DFT results

Q: What does r2SCAN give for migration of the F_{O}–V_{O} pair in rhombohedral perovskite AlLaO3 (path: the lowest for long-range travel, charge +3) (remark: rough, as the host's stress is far from linear; the pair may not be bound; a rival form or path lies close; an unconfirmed saddle; not checked against measurements)?
A: The migration volume ΔV_m = ∂E_m/∂P is 4.9 Å³, the slope of migration energy vs. tensile biaxial strain in the (001) plane is -84 meV/%, the (∂E_m/∂ε)_min over orientations, uniaxial stress along [100], tension positive is -43 meV/% and the (∂E_m/∂ε)_max over orientations, uniaxial stress along [100], tension positive is 11 meV/%.

Task: estimate the r2SCAN result for In migration by the vacancy mechanism in wurtzite BeO (space group P63mc) (path: the lowest for long-range travel within one plane, on Be's site, paired with a vacancy of Be, charge -1) (remark: a rival form or path lies close; not checked against measurements).
Answer: migration volume ΔV_m = ∂E_m/∂P 2.9 Å³, slope of migration energy vs. tensile biaxial strain in the (001) plane -105 meV/%, (∂E_m/∂ε)_min over orientations, uniaxial stress along [100], tension positive -86 meV/% and (∂E_m/∂ε)_max over orientations, uniaxial stress along [100], tension positive -5 meV/%

Q: What does PBEsol give for Sb diffusing interstitially in c-BN (path: the lowest for long-range travel, charge +3) (remark: depends on the cell's size; a rival form or path lies close; not checked against measurements)?
A: The migration volume ΔV_m = ∂E_m/∂P is 6.1 Å³, the lowest slope of migration energy vs. tensile biaxial strain in the (001) plane among hop orientations is -582 meV/%, the strain derivative of the migration barrier for biaxial strain in the (001) plane (tensile positive), maximum over orientations is 142 meV/%, the (∂E_m/∂ε)_min over orientations, uniaxial stress along [110], tension positive is -427 meV/% and the (∂E_m/∂ε)_max over orientations, uniaxial stress along [110], tension positive is 84 meV/%.

Task: estimate the HSE06 result for Mo diffusing interstitially in α-quartz GeO2 (path: the lowest for long-range travel along one line, charge +2) (remark: a rival form or path lies close; not checked against measurements).
Answer: migration volume ΔV_m = ∂E_m/∂P -7.0 Å³

Q: What does PBEsol give for Sc migration by the vacancy mechanism in wurtzite ZnO (space group P63mc) (path: the lowest for long-range travel within one plane, on Zn's site, paired with a vacancy of Zn, charge -1) (remark: a rival form or path lies close; not checked against measurements)?
A: The migration volume ΔV_m = ∂E_m/∂P is 1.9 Å³, the slope of migration energy vs. tensile biaxial strain in the (001) plane is 21 meV/%, the (∂E_m/∂ε)_min over orientations, uniaxial stress along [100], tension positive is 0 meV/% and the (∂E_m/∂ε)_max over orientations, uniaxial stress along [100], tension positive is 13 meV/%.

Task: estimate the r2SCAN result for migration of the Cu_{Ta}–V_{Ta} pair in rock-salt TaC (space group Fm-3m) (path: the lowest for long-range travel) (remark: a rival form or path lies close; not checked against measurements).
Answer: migration volume ΔV_m = ∂E_m/∂P 7.2 Å³, lowest slope of migration energy vs. tensile biaxial strain in the (001) plane among hop orientations -250 meV/%, strain derivative of the migration barrier for biaxial strain in the (001) plane (tensile positive), maximum over orientations -244 meV/%, (∂E_m/∂ε)_min over orientations, uniaxial stress along [100], tension positive -108 meV/% and (∂E_m/∂ε)_max over orientations, uniaxial stress along [100], tension positive -104 meV/%